First-principles data

Task: estimate the DFT (r2SCAN) result for Co2PdSe4 (Fd-3m).
Answer: PDOS(EF) of cobalt 3d orbitals per eV per atom of Co 0.50, PDOS(EF) of palladium 4d orbitals per eV per atom of Pd 0.53 and PDOS(EF) of selenium 4p orbitals per eV per atom of Se 0.36

Task: estimate the DFT (r2SCAN) result for Sc2Co2Sn (Cmmm).
Answer: N(EF) including spin-orbit coupling 0.43 per eV per atom

Q: What does DFT (r2SCAN) give for Sc3Au2Hg3 (P-62m)?
A: The N(EF) including spin-orbit coupling is 0.66 per eV per atom.

Task: estimate the hybrid DFT (HSE06) result for Na2S2O5 (P21/c).
Answer: calculated VBM–CBM gap 4.89 eV